Computed values

Compound & Case & Method & Remark & Ni 2p3/2 core-level binding energy relative to E$_F$ (calibrated against one experimental peak) [eV] \\
\hline
pristine (010) facet of Pnma NiSi (smallest lattice constant b) & surface Ni atom (bonded to 4 Si, and to I and Ti of the adsorbate; 0.2 Å above the adsorbate-free surface's top heavy atom) beside intact adsorbed TiI4, coverage 0.89 per nm² & PBEsol ΔSCF on r2SCAN+rVV10 geometries & its lab check passed, but had no case like this; the thin slab distorts; the surface is metastable, as it has a lower form; partly dissociated, with a bond stretched by over 18%; its calibration, in a metal, may not carry over; at best metastable, as a reacted form is lower & 853.07 \\